Relaxed structures from a DFT study of Mn on B's site at the P core of the 30° Shockley partial in BP (F-43m)

They can include metastable forms and reference structures, such as a clean host or a free molecule. Learned potentials proposed many of the starting structures, and made any amorphous part.

The defect in the dipole's cell (B287MnP288, charge -2, net moment 4 μB), relaxed in r2SCAN:
576
Lattice="17.1489 -15.7539 0.7958 16.2748 15.7539 -0.6512 0 0 12.8304" pbc="T T T"
P 10.009 7.536 -0.251
B 11.881 8.188 -0.16
B 23.002 8.185 -0.209
B 13.831 2.946 -0.062
P 13.779 4.909 -0.111
P 19.34 4.91 -0.091
B 15.631 5.561 -0.09
B 21.177 5.571 -0.134
P 15.612 7.524 -0.1
P 21.161 7.524 -0.144
B 17.464 8.173 -0.096
P 17.469 10.133 -0.072
P 11.895 10.164 -0.139
B 13.769 10.806 -0.079
B 19.316 10.78 -0.092
P 17.55 2.289 -0.025
B 19.383 2.949 -0.048
P 19.342 12.736 -0.039
P 13.813 12.773 -0.012
B 15.682 13.428 0.015
P 10.414 -0.36 0.067
B 10.391 -2.35 0.193
B 21.471 -2.28 0.206
B 8.601 -5.064 0.333
P 8.604 -3.16 0.301
P 23.422 -5.548 0.358
B 25.292 -4.863 0.446
P 25.294 -2.86 0.403
P 6.73 -5.633 0.452
B 4.907 -2.399 0.536
B 27.21 -2.253 0.727
P 5.02 -0.449 0.728
B 3.224 0.302 0.817
P 32.945 -0.338 0.938
B 31.137 0.335 0.975
P 3.395 2.286 0.987
P 27.366 -0.283 1.088
B 5.294 2.939 1.077
P 5.316 4.916 1.115
B 27.603 3.022 1.226
P 7.864 -0.624 1.323
P 27.625 4.962 1.251
B 7.202 5.556 1.257
B 9.076 8.216 1.319
P 9.159 2.238 1.418
P 25.771 2.394 1.406
P 10.974 4.907 1.416
B 23.94 5.606 1.364
P 23.931 7.545 1.367
B 11.014 2.934 1.472
B 22.145 2.967 1.498
P 16.566 4.907 1.524
P 22.11 4.926 1.458
B 12.834 5.565 1.473
B 18.411 5.561 1.513
P 12.82 7.535 1.46
P 18.391 7.521 1.504
B 14.681 8.182 1.5
B 20.237 8.174 1.474
P 14.692 10.149 1.525
P 20.238 10.129 1.492
B 16.551 10.798 1.543
B 9.491 0.283 1.619
B 20.409 0.333 1.635
P 14.773 2.288 1.568
P 20.321 2.297 1.557
B 16.614 2.945 1.568
P 16.588 12.765 1.604
B 18.443 13.418 1.598
P 13.061 -0.34 1.676
P 18.58 -0.329 1.663
P 24.077 -0.275 1.662
B 14.88 0.323 1.66
P 14.968 -13.434 1.756
B 16.825 -12.773 1.756
P 16.872 -10.808 1.809
B 18.733 -10.155 1.832
B 13.191 -10.141 1.849
P 18.75 -8.188 1.848
B 15.04 -7.53 1.836
P 15.025 -5.57 1.82
B 16.87 -4.913 1.813
P 11.303 -2.983 1.807
P 16.827 -2.95 1.763
B 13.127 -2.307 1.759
B 18.669 -2.292 1.764
P 13.196 -8.186 1.861
B 9.511 -7.578 1.946
B 20.612 -7.533 1.892
P 9.506 -5.644 1.937
P 20.604 -5.563 1.869
B 11.332 -4.944 1.857
B 22.465 -4.9 1.927
P 22.433 -2.928 1.858
B 7.696 -2.482 1.877
B 24.284 -2.232 1.917
P 24.359 -8.209 2.027
B 25.763 0.535 1.982
P 26.236 -5.548 2.093
B 5.809 -4.977 2.087
P 5.819 -3.025 2.111
B 28.119 -4.92 2.249
P 28.154 -2.948 2.319
B 30.054 -2.314 2.396
P 2.252 -0.346 2.389
B 0.437 0.327 2.421
P 30.237 -0.334 2.563
B 28.462 0.337 2.636
Mn 6.309 0.145 2.652
P 6.268 2.418 2.746
P 28.515 2.33 2.774
B 8.182 2.939 2.946
P 8.171 4.909 2.902
B 26.704 5.618 2.876
B 24.843 3.116 2.972
P 24.845 5.016 2.964
B 10.029 5.58 2.987
P 10.021 7.556 2.958
B 11.887 8.201 3.05
B 23.008 8.18 2.999
P 11.971 2.279 3.123
P 23.06 2.335 3.106
B 13.82 2.943 3.148
P 13.774 4.908 3.098
P 19.344 4.909 3.117
B 15.627 5.56 3.118
B 21.183 5.571 3.074
P 15.611 7.524 3.108
P 21.165 7.525 3.064
B 17.462 8.174 3.112
P 17.468 10.135 3.135
P 11.898 10.173 3.072
B 13.77 10.811 3.133
B 19.315 10.784 3.116
B 23.093 0.356 3.212
P 17.554 2.289 3.184
B 19.388 2.948 3.159
P 19.334 12.742 3.175
P 13.81 12.777 3.201
B 15.68 13.43 3.229
P 17.73 -13.441 3.347
P 10.29 -0.365 3.289
P 15.811 -0.331 3.278
P 21.307 -0.315 3.274
B 12.105 0.314 3.258
B 17.643 0.326 3.261
B 14.075 -12.762 3.386
B 19.608 -12.783 3.38
P 14.106 -10.802 3.434
P 19.658 -10.815 3.436
B 15.955 -10.148 3.421
P 15.966 -8.186 3.437
B 17.819 -7.531 3.446
P 17.805 -5.567 3.428
B 14.094 -4.917 3.421
P 14.051 -2.956 3.374
P 19.615 -2.948 3.394
B 10.367 -2.332 3.405
B 15.887 -2.296 3.354
B 21.461 -2.279 3.417
B 21.532 -10.166 3.504
P 10.431 -8.198 3.536
P 21.55 -8.191 3.512
B 12.271 -7.534 3.475
P 12.255 -5.58 3.459
B 8.576 -4.987 3.546
B 19.658 -4.912 3.451
P 8.561 -3.045 3.508
B 23.422 -7.537 3.599
P 23.424 -5.549 3.565
P 25.307 -2.873 3.605
P 6.729 -5.626 3.661
B 25.297 -4.869 3.651
B 4.886 -2.36 3.799
B 27.234 -2.265 3.917
B 25.798 0.531 3.869
B 3.084 0.345 4.044
P 4.802 -0.403 4.158
P 27.474 -0.297 4.187
P 32.935 -0.336 4.169
B 31.117 0.333 4.207
P 3.366 2.315 4.19
B 5.271 3.003 4.3
P 5.303 4.95 4.346
B 27.617 3.028 4.402
P 27.629 4.966 4.448
P 25.795 2.389 4.47
B 7.2 5.559 4.465
B 9.075 8.218 4.53
P 9.138 2.252 4.621
P 10.968 4.905 4.625
B 23.939 5.613 4.599
P 23.929 7.554 4.594
B 11 2.932 4.687
B 22.141 2.97 4.715
P 16.564 4.906 4.731
P 22.109 4.929 4.674
B 12.829 5.562 4.683
B 18.409 5.561 4.72
P 12.819 7.533 4.668
P 18.39 7.521 4.71
B 14.681 8.181 4.708
B 20.235 8.175 4.68
P 14.693 10.147 4.734
P 20.235 10.129 4.699
P 7.504 -0.479 4.752
P 24.182 -0.269 4.758
B 9.285 0.288 4.837
P 14.766 2.287 4.775
P 20.318 2.298 4.773
B 16.609 2.943 4.774
B 16.552 10.798 4.752
P 16.589 12.764 4.815
B 18.438 13.428 4.81
P 13.026 -0.337 4.884
P 18.571 -0.328 4.887
B 14.859 0.323 4.864
B 20.393 0.333 4.864
P 14.963 -13.435 4.97
B 16.821 -12.774 4.967
P 16.871 -10.809 5.017
B 18.733 -10.154 5.039
B 15.041 -7.529 5.043
P 15.024 -5.569 5.027
B 16.869 -4.913 5.021
P 11.281 -2.969 5.018
P 16.824 -2.951 4.972
B 13.11 -2.302 4.968
B 18.666 -2.293 4.974
B 13.193 -10.138 5.052
P 13.196 -8.184 5.067
P 18.75 -8.186 5.056
B 20.614 -7.53 5.1
P 9.488 -5.605 5.146
P 20.608 -5.56 5.076
B 11.322 -4.931 5.066
B 22.471 -4.895 5.133
P 22.444 -2.919 5.062
B 7.616 -2.384 5.117
B 24.308 -2.224 5.108
P 24.36 -8.206 5.238
B 9.501 -7.553 5.155
P 26.234 -5.545 5.305
B 5.802 -4.98 5.293
P 5.802 -3.036 5.332
B 28.114 -4.914 5.463
P 28.145 -2.938 5.536
B 30.039 -2.308 5.611
P 2.215 -0.334 5.622
B 5.94 0.301 5.643
B 0.422 0.334 5.654
P 30.152 -0.324 5.799
B 28.311 0.36 5.872
P 6.192 2.267 5.886
P 28.47 2.336 5.985
B 8.125 2.867 6.148
P 8.133 4.869 6.112
B 26.71 5.605 6.077
B 24.906 2.962 6.17
P 24.878 4.934 6.165
B 10.008 5.548 6.196
P 10.009 7.537 6.166
B 23.001 8.199 6.207
P 11.96 2.276 6.331
P 23.086 2.315 6.307
P 13.772 4.906 6.306
P 19.34 4.911 6.324
B 15.627 5.56 6.327
B 21.178 5.575 6.281
P 15.612 7.525 6.316
P 21.162 7.53 6.272
B 11.88 8.188 6.256
B 17.465 8.178 6.32
P 17.473 10.142 6.344
P 11.895 10.164 6.277
B 13.768 10.806 6.338
B 19.324 10.796 6.324
B 23.228 0.359 6.392
P 17.548 2.289 6.39
B 13.813 2.94 6.356
B 19.382 2.95 6.367
P 13.811 12.773 6.405
P 19.355 12.763 6.382
B 15.679 13.43 6.434
P 10.21 -0.357 6.494
P 15.797 -0.332 6.481
P 21.381 -0.318 6.461
B 12.055 0.311 6.462
B 17.626 0.325 6.467
P 17.727 -13.436 6.56
B 14.053 -12.769 6.596
B 19.602 -12.77 6.591
P 14.098 -10.805 6.641
P 19.655 -10.805 6.649
B 15.951 -10.151 6.629
P 15.965 -8.187 6.644
P 17.807 -5.567 6.635
B 14.09 -4.918 6.627
P 14.044 -2.956 6.578
P 19.621 -2.945 6.599
B 10.338 -2.319 6.614
B 15.881 -2.296 6.56
B 21.473 -2.28 6.621
B 21.526 -10.142 6.722
P 10.427 -8.201 6.736
P 21.546 -8.178 6.729
B 12.269 -7.536 6.679
B 17.819 -7.532 6.653
P 12.25 -5.579 6.663
B 19.661 -4.91 6.658
P 8.521 -2.992 6.734
B 23.421 -7.533 6.809
P 23.423 -5.546 6.775
B 8.558 -4.95 6.76
P 25.295 -2.859 6.819
P 6.721 -5.614 6.871
B 25.293 -4.862 6.862
B 4.928 -2.339 6.997
B 27.211 -2.253 7.143
P 5.028 -0.356 7.207
B 3.203 0.323 7.216
P 32.93 -0.335 7.368
B 31.126 0.336 7.401
P 3.369 2.303 7.39
P 27.366 -0.284 7.504
B 5.267 2.951 7.478
P 5.308 4.923 7.534
B 27.603 3.021 7.638
P 27.625 4.962 7.661
B 7.193 5.549 7.673
B 9.072 8.212 7.737
P 9.121 2.227 7.835
P 25.771 2.394 7.82
P 10.961 4.893 7.834
B 23.94 5.608 7.776
P 23.93 7.547 7.778
B 10.989 2.919 7.894
B 22.145 2.968 7.911
P 16.564 4.905 7.938
P 22.111 4.926 7.871
B 12.824 5.558 7.891
B 18.409 5.56 7.928
P 12.815 7.529 7.875
P 18.391 7.52 7.918
B 14.679 8.18 7.916
B 20.235 8.174 7.889
P 14.692 10.148 7.941
P 20.236 10.129 7.909
B 20.41 0.333 8.047
P 14.765 2.286 7.98
P 20.322 2.297 7.97
B 16.608 2.942 7.981
B 16.553 10.801 7.959
P 16.592 12.767 8.021
B 18.449 13.425 8.015
P 13.018 -0.34 8.082
P 18.581 -0.329 8.073
P 24.077 -0.275 8.077
B 9.276 0.282 8.1
B 14.853 0.321 8.064
P 14.964 -13.434 8.175
B 16.821 -12.769 8.174
P 16.869 -10.806 8.226
B 15.041 -7.531 8.249
P 15.025 -5.57 8.231
B 16.87 -4.914 8.226
P 11.275 -2.969 8.219
P 16.827 -2.951 8.175
B 13.106 -2.304 8.172
B 18.669 -2.292 8.177
B 18.731 -10.151 8.25
B 13.191 -10.141 8.262
P 13.196 -8.186 8.272
P 18.749 -8.185 8.266
B 20.61 -7.526 8.312
P 9.488 -5.609 8.343
P 20.603 -5.559 8.287
B 11.32 -4.931 8.269
B 22.465 -4.899 8.343
P 22.433 -2.927 8.274
B 24.284 -2.231 8.333
P 24.357 -8.213 8.445
B 9.502 -7.557 8.351
B 7.627 -2.412 8.402
B 25.763 0.535 8.398
P 26.235 -5.551 8.51
B 5.801 -4.981 8.506
P 5.809 -3.036 8.55
B 28.117 -4.922 8.666
P 28.153 -2.949 8.735
B 30.052 -2.314 8.813
P 7.652 -0.527 8.765
P 2.269 -0.34 8.806
B 0.446 0.329 8.844
B 5.934 0.303 8.809
P 30.231 -0.334 8.985
B 28.458 0.337 9.056
P 6.195 2.257 9.084
P 28.514 2.331 9.19
P 8.132 4.863 9.322
B 26.705 5.614 9.281
B 8.126 2.861 9.357
B 24.843 3.115 9.385
P 24.845 5.014 9.376
B 10.006 5.545 9.404
P 10.007 7.535 9.374
B 23.008 8.17 9.412
P 11.967 2.268 9.538
P 23.06 2.335 9.52
P 13.772 4.904 9.512
P 19.344 4.907 9.53
B 15.627 5.559 9.533
B 21.183 5.567 9.487
P 15.611 7.524 9.522
P 21.164 7.521 9.478
B 11.878 8.188 9.465
B 17.464 8.176 9.527
P 11.893 10.166 9.487
B 13.767 10.807 9.548
B 19.323 10.791 9.532
B 23.092 0.355 9.626
P 17.554 2.288 9.595
B 13.817 2.939 9.562
B 19.388 2.947 9.572
P 17.472 10.14 9.551
P 13.809 12.775 9.616
P 19.353 12.755 9.59
B 15.681 13.429 9.643
P 10.273 -0.361 9.723
P 15.815 -0.332 9.677
P 21.306 -0.315 9.687
B 12.104 0.303 9.683
B 17.645 0.325 9.666
P 17.729 -13.44 9.765
B 14.074 -12.761 9.803
B 19.605 -12.781 9.797
P 14.105 -10.801 9.849
B 15.955 -10.148 9.838
P 17.805 -5.567 9.843
B 14.094 -4.919 9.83
P 14.053 -2.958 9.779
P 19.615 -2.946 9.809
B 10.353 -2.335 9.83
B 15.888 -2.297 9.763
B 21.46 -2.278 9.831
P 19.656 -10.815 9.854
B 21.531 -10.168 9.921
P 10.433 -8.203 9.936
P 15.965 -8.185 9.852
P 21.549 -8.191 9.931
B 12.272 -7.537 9.883
B 17.818 -7.531 9.862
P 12.257 -5.582 9.864
B 19.657 -4.909 9.868
B 23.421 -7.539 10.016
P 23.423 -5.55 9.981
B 8.582 -5.009 9.982
P 8.555 -3.075 9.958
P 25.306 -2.873 10.021
P 6.731 -5.641 10.074
B 25.296 -4.87 10.067
B 4.924 -2.349 10.196
B 27.232 -2.266 10.333
B 25.796 0.532 10.285
P 5.001 -0.36 10.369
B 3.198 0.318 10.434
P 27.47 -0.297 10.604
P 32.944 -0.337 10.585
B 31.122 0.333 10.625
P 3.373 2.299 10.601
B 5.275 2.939 10.687
P 5.311 4.913 10.743
B 27.616 3.028 10.816
P 25.794 2.39 10.885
P 27.629 4.966 10.86
B 7.194 5.546 10.881
B 9.072 8.212 10.945
P 9.136 2.222 11.046
P 10.964 4.892 11.04
B 23.939 5.605 11.012
P 23.932 7.543 11.006
B 11.002 2.917 11.1
B 22.141 2.968 11.13
P 16.566 4.906 11.144
P 22.108 4.925 11.088
B 12.828 5.557 11.097
B 18.41 5.559 11.134
P 12.817 7.528 11.082
P 18.39 7.518 11.125
B 14.68 8.178 11.123
B 20.234 8.167 11.094
P 14.693 10.145 11.148
P 20.234 10.119 11.114
P 24.179 -0.269 11.173
P 14.776 2.286 11.184
P 20.317 2.297 11.187
B 16.615 2.944 11.187
B 16.553 10.797 11.166
P 16.592 12.763 11.226
B 18.446 13.419 11.22
P 13.081 -0.342 11.276
P 18.57 -0.329 11.298
B 9.356 0.274 11.334
B 14.893 0.321 11.265
B 20.392 0.333 11.277
P 14.965 -13.435 11.387
B 16.826 -12.774 11.386
P 16.871 -10.809 11.435
P 15.025 -5.57 11.44
B 16.869 -4.913 11.435
P 11.305 -2.986 11.42
P 16.825 -2.951 11.384
B 13.13 -2.309 11.376
B 18.666 -2.292 11.388
B 18.734 -10.157 11.458
B 13.193 -10.138 11.466
P 13.197 -8.185 11.48
P 18.75 -8.188 11.473
B 15.041 -7.529 11.457
B 20.613 -7.531 11.516
P 9.513 -5.661 11.547
P 20.606 -5.559 11.491
B 11.334 -4.949 11.475
B 22.47 -4.895 11.548
P 22.443 -2.919 11.477
B 24.307 -2.224 11.523
B 9.515 -7.589 11.561
B 7.651 -2.491 11.6
P 24.357 -8.214 11.653
P 26.232 -5.549 11.719
B 5.804 -5.005 11.7
P 5.809 -3.07 11.74
B 28.112 -4.917 11.877
P 7.681 -0.578 11.871
P 28.144 -2.94 11.951
B 30.038 -2.309 12.025
P 2.277 -0.348 12.02
B 5.939 0.27 11.98
B 0.465 0.327 12.051
P 30.153 -0.324 12.212
B 28.31 0.361 12.287
P 6.205 2.238 12.301
P 28.469 2.338 12.401
P 8.136 4.864 12.528
B 26.713 5.596 12.494
B 8.139 2.86 12.566
B 24.904 2.961 12.586
P 24.878 4.931 12.581
B 10.011 5.547 12.609
P 11.989 2.278 12.741
P 23.084 2.314 12.723
B 23.226 0.359 12.808
P 15.81 -0.333 12.896
P 21.378 -0.318 12.876
B 12.189 0.315 12.859
B 17.633 0.325 12.883
P 17.741 -13.442 12.974
B 14.053 -12.768 13.011
B 19.619 -12.787 13.013
B 15.951 -10.151 13.044
B 14.095 -4.921 13.042
P 14.056 -2.96 12.992
P 19.62 -2.944 13.015
B 15.889 -2.297 12.975
P 14.098 -10.804 13.057
P 19.661 -10.817 13.064
B 21.534 -10.164 13.127
P 15.964 -8.186 13.06
P 21.55 -8.19 13.136
B 12.272 -7.543 13.095
B 17.818 -7.532 13.069
P 12.258 -5.587 13.078
P 17.806 -5.567 13.05
B 19.66 -4.91 13.074
P 10.434 -8.215 13.153
B 23.421 -7.536 13.222
